Computed values

- InSbS3 (No. 12): r2SCAN+rVV10 shifted to the HSE06 gap calculated onset above band gap 0.29 eV, onset of direct absorption at 10 per μm 2.58 eV, direct absorption at 589 nm 2.6 per μm, efficiency of an ideal solar cell 0.5 μm thick by direct absorption 19.2 %
- Ca3Cu2Al7 (No. 166): DFT-r2SCAN states at the Fermi level per eV per atom of its element (Ca 3d) 0.40, states at the Fermi level per eV per atom of its element (Cu 3d) 0.071, states at the Fermi level per eV per atom of its element (Al 3p) 0.32
- Eu2Mn5Al12 (R-3m): DFT-r2SCAN (remark: metallic, and in good metals electrons carry most of the heat) bulk over shear modulus 1.33, longitudinal sound speed 5.90 km/s, transverse sound speed 3.62 km/s, mean sound speed 3.99 km/s, Debye temperature 463 K, minimum lattice thermal conductivity 1.1 W/(m K)
- Ni2CoGa (No. 12): DFT-r2SCAN site moments (Co) 1.76 μB, site moments (Ga) -0.04 μB
- Ba2ZnGa7 (No. 115): DFT-r2SCAN plasma frequency 3.90 eV, rms Fermi velocity 7.18 ×10⁵ m/s, resistivity times mean free path 24.7 ×10⁻¹⁶ Ω m², lowest plasma frequency 2.79 eV, highest plasma frequency 4.35 eV, resistivity times mean free path along best axis 20.3 ×10⁻¹⁶ Ω m²
- BaBi2Ga2O7 (No. 5): DFT-r2SCAN mean Bader basin volume (Ba) 26.2 Å³, mean Bader basin volume (Bi) 24.0 Å³, mean Bader basin volume (Ga) 9.2 Å³, mean Bader basin volume (O) 17.4 Å³
- URh2Ge2 (No. 139): DFT-r2SCAN largest spin moment within a sphere 2.49 μB
- CuGaCrSe4 (No. 91): DFT-r2SCAN states at the Fermi level 0.54 per eV per atom